With r2SCAN, we obtain for RhNiFeMo (space group I-4m2, no. 119) a site moments (Mo) of -0.37 μB, a site moments (Fe) of 2.86 μB, a site moments (Ni) of 0.23 μB and a site moments (Rh) of 0.13 μB.
With r2SCAN, we obtain for ZrCu7Al5 (space group Imm2) a shear modulus of 86.0 GPa, a Young's modulus of 214 GPa, a Poisson ratio of 0.25, a density of 6.33 g/cm³, a hydrostatic bulk modulus of 141 GPa and a universal anisotropy index of 0.18.
With r²SCAN+rVV10, we obtain for MnTeS2 (space group P2/m, no. 10) a log moment slope with log volume of 0.22 and a hydrostatic bulk modulus of 19.8 GPa.
With r2SCAN, we obtain for Ir3Rh3Ti2 (space group Pmmm, no. 47) a shear modulus of 163 GPa, a Young's modulus of 411 GPa, a Poisson ratio of 0.26, a density of 14.4 g/cm³, a hydrostatic bulk modulus of 285 GPa and a universal anisotropy index of 0.55.
With r2SCAN, we obtain for Ca2Ni2Ge3 (space group Cmcm) a plasma frequency of 2.71 eV, a rms Fermi velocity of 3.32 ×10⁵ m/s, a resistivity times mean free path of 24.1 ×10⁻¹⁶ Ω m², a lowest plasma frequency of 2.00 eV, a highest plasma frequency of 3.26 eV and a resistivity times mean free path along best axis of 18.3 ×10⁻¹⁶ Ω m².
With r2SCAN, we obtain for In7GeIrO8 (space group F-43m, no. 216) an electrons per atom (filled shells, In 5s) of 0.9, a band centre from the valence band top (filled shells, In 5s) of -4.10 eV, an electrons per atom (filled shells, In 5p) of 1.1, a band centre from the valence band top (filled shells, In 5p) of -2.98 eV, an electrons per atom (filled shells, Ge 4s) of 0.6 and a band centre from the valence band top (filled shells, Ge 4s) of -8.27 eV.
Calculations on AgNiY4 (space group F-43m, no. 216) with r2SCAN yield a plasma frequency of 1.00 eV, a rms Fermi velocity of 1.05 ×10⁵ m/s and a resistivity times mean free path of 57.4 ×10⁻¹⁶ Ω m².
Calculations on La4Ag3In2 (space group C2/m) with r2SCAN yield a resistivity times mean free path along worst axis of 45.8 ×10⁻¹⁶ Ω m² and a spin polarisation of current of 9 %.